Calculations on CsPdNpTe3 (P21/m) with r2SCAN+rVV10 yield a largest spin moment within a sphere of 3.53 μB. Calculations on Ta4FeSi (P4/mcc, No. 124) with r2SCAN yield a volume of 16.0 Å³/atom. Calculations on CrAlSi (Fdd2, No. 43) with r2SCAN yield a volume of 12.7 Å³/atom. With r2SCAN, we obtain for Ba2IrTaO6 (Fm-3m) a field gradient Vzz (Ba) of 0.00 ×10²¹ V/m², a field gradient Vzz (Ir) of 0.00 ×10²¹ V/m², a field gradient Vzz (Ta) of 0.00 ×10²¹ V/m², a field gradient Vzz (O) of 8.52 ×10²¹ V/m², a field gradient's asymmetry (O) of 0.00 and a quadrupole coupling size (O) of 5.28 MHz. With r2SCAN, we obtain for Na4MnGe2Se6 (C2, No. 5) an electron density of states mass of 1.4 m_e, an effective density of conduction states at 300 K of 4.1e+19 per cm³, a distance to the next conduction band of its spin of 0.26 eV, a hole mass of 5.8 m_e, a hole density of states mass of 6.4 m_e and an effective density of valence states at 300 K of 4.1e+20 per cm³. Calculations on Mg3HfNi4 (P4/mmm) with r2SCAN yield a mean Bader charge (Mg) of 1.56 e, a mean Bader charge (Hf) of 1.43 e and a mean Bader charge (Ni) of -1.53 e. With r2SCAN, we obtain for CaMg2AsP (P3m1, No. 156) a calculated band gap of 1.73 eV. With r2SCAN, we obtain for HgRh2S4 (Fd-3m, No. 227) a nearest neighbours (Rh–S) of 2.38 Å and a nearest neighbours (Hg–S) of 2.54 Å. With r2SCAN+rVV10, we obtain for Sr3AlAs3 (Cmce, No. 64) a field gradient Vzz (Al) of -0.68 ×10²¹ V/m², a field gradient's asymmetry (Al) of 0.80, a quadrupole coupling size (Al) of 2.43 MHz and a highest NQR line (Al) of 0.663 MHz. With r2SCAN, we obtain for BaY2TiN4 (Cmcm, No. 63) a bulk modulus of 131 GPa. Calculations on LuNi2Ge2 (I4/mmm) with r2SCAN yield a field gradient Vzz (Lu) of -3.23 ×10²¹ V/m², a field gradient's asymmetry (Lu) of 0.00, a quadrupole coupling size (Lu) of 273 MHz, a highest NQR line (Lu) of 58.5 MHz, a field gradient Vzz (Ni) of 0.79 ×10²¹ V/m² and a field gradient's asymmetry (Ni) of 0.00. Calculations on LiCa2RuO6 (P21/c, No. 14) with HSE06 yield a calculated band gap of 0.93 eV. With r2SCAN, we obtain for Y2CoGaC (P4/mmm, No. 123) a width of hyperbolic range of 0.00 eV and a mean interband ε2 from 800 to 2500 nm of 34. Calculations on Sr2CeBiO6 (P21/c, No. 14) with r2SCAN yield a permittivity at 633 nm (ε1) of 3.1 and a permittivity at 633 nm (ε2) of 5.7. With r2SCAN+rVV10, we obtain for Al2Te3 (Cc, No. 9) a volume of 31.7 Å³/atom. Calculations on CaAl2SiO4(OH)4 (I41/a) with r2SCAN yield a hole mass (in the ab plane) of 6.2 m_e and a hole mass (along c) of 18 m_e. With r2SCAN, we obtain for Ti2Rh2Zn3 (C2/m, No. 12) a permittivity at 633 nm (ε1) of 6.0 and a permittivity at 633 nm (ε2) of 23. With r2SCAN, we obtain for RuCuAl (Cmmm, No. 65) a states at the Fermi level of 0.42 per eV per atom. With r2SCAN, we obtain for Cu2(CH4N2S)(CN)2 (P21, No. 4) a shear modulus of 9.1 GPa, a Young's modulus of 23.9 GPa, a Poisson ratio of 0.32, a density of 2.50 g/cm³, a hydrostatic bulk modulus of 19.2 GPa and a universal anisotropy index of 1.4. With r2SCAN, we obtain for Sr4N2IF (R-3m, No. 166) an energy of formation of -1.67 eV/atom. With r2SCAN+SOC, we obtain for Fr2KLaF6 (Fm-3m, No. 225) a valence spin splitting of 0.00 meV, a valence spin splitting coefficient α of 0.00 eV Å, a conduction spin splitting of 0.00 meV and a conduction spin splitting coefficient α of 0.00 eV Å. Calculations on Li2SrOs2O7 (I4/mmm) with r2SCAN shifted to the HSE06 gap yield a refractive index at long wavelengths of 2.79, an electronic permittivity of 7.77, a refractive index at 589 nm of 3.40, a birefringence at long wavelengths of 0.490, a birefringence at 589 nm of 0.978 and an onset of direct absorption at 1 per μm of 2.53 eV. With r2SCAN, we obtain for Mg2RhP (Amm2) an elastic constant (C44) of 24.1 GPa, an elastic constant (C55) of 31.1 GPa and an elastic constant (C66) of 43.7 GPa. Calculations on BaMnVF7 (C2/c) with r2SCAN+U yield a quadrupole coupling size (Mn) of 28.6 MHz and a highest NQR line (Mn) of 7.73 MHz.